crystal	symmetry	system	functional	remark	result
La₆LuSc	Pmm2	m/n superlattice, m = 3, n = 3	r2SCAN	-	mean distance from Lu to its 12 nearest neighbours 3.676 Å
BaSrZrSnO₆	P4/mmm	m/n superlattice, m = 2, n = 2	MACE-MPA-0+D3(BJ) (machine-learned potential)	-	volume 14.4 Å³/atom
ZnSnO₂	P4mm	m/n superlattice, m = 1, n = 1	PBE+D3(BJ)	doubtful	hole mass (harmonic mean over directions) 1.013 m_e
L10 NiPd	P4/mmm	m/n superlattice, m = 1, n = 1	MACE-MPA-0 (machine-learned potential)	-	formation energy 0.03 eV/atom